- HfSnGe2O8 (Cmmm, #65), N_O defect (next to 2 Ge and 1 Hf), 1 out of 32: DFT-PBEsol calculated largest Eg near the Fermi energy 1.024 eV, calculated ε(lowest unoccupied) − ε(highest occupied) 1.024 eV